Within GGA-PBEsol, the solute Sn on the (111) surface of Co (Fm-3m) (unreconstructed, with the B step (close-packed, with a triangular microfacet), on the vicinal (332) surface with terraces 11.3 Å wide, one Sn per 7.3 Å of step, with Sn in place of a top-layer Co atom at the step's foot) (remark: converged only to about 0.04 eV) is found to have a work function minus that of the bare surface of 0.00 eV.